Crystal & Space group & System & Method & Result \\
\hline
breithauptite (NiSb) & P63/mmc & (10-10) surface, 6.9 Å film & PBE & γ_surf 0.85 J/m^2 \\
vacancy-ordered double perovskite Cs2SnCl6 & Fm-3m & (110) surface, 7.3 Å film & HSE06@PBE & CBM depth below vacuum 3.85 eV \\
YNbO4(001) slab & P2/c & 10.5 Å thick film & PBE0@PBE & CBM depth below vacuum 2.53 eV \\
ordered Si0.5Ge0.25Sn0.25 & P3m1 & neutral point defect Sn_Ge, 36-atom supercell, referenced to the pure elements & MACE-MPA-0 (machine-learned potential) & defect formation energy 0.13 eV \\